First-principles data

LaScGa2O6 (P4/mmm), in the LaYGa2O6 lattice / DFT (PBEsol) (remark: doubtful) / hole effective mass (harmonic mean over directions): 1.598 m_0
inverse Heusler Mn2CoSi (F-43m) / PET-OMat-S (machine-learned potential) / K_0: 211 GPa
NiAuSn6Bi2 (P2) / DFT (PBEsol) / mean distance between the nickel site and the 8 closest atoms: 2.736 Å
Sc2Ge2O5 (P-3m1) / r2SCAN meta-GGA (remark: doubtful: it includes the strain energy of another functional's geometry) / ΔE_f: -2.26 eV/atom
LaIr5 (P6/mmm) / r2SCAN meta-GGA / ΔE_f: -0.31 eV/atom
ordered YAlGe0.75Si0.25 (Amm2) / r2SCAN meta-GGA / electronic DOS in a window of about ±0.4 eV centered on the Fermi energy: 0.272 states/eV per atom
beta-Ga2O3 (C2/m), uniaxially strained by +3% along [010] / SevenNet-0+D3(BJ) (machine-learned potential) / energy relative to the unstrained structure: 6.336 meV per atom / uniaxial normal stress (compression negative): 6.193 GPa
CdSnS3 (R32) / SevenNet-0 (machine-learned potential) (remark: without LO-TO splitting) / highest phonon wavenumber at q = 0 (without LO–TO splitting): 316 cm^-1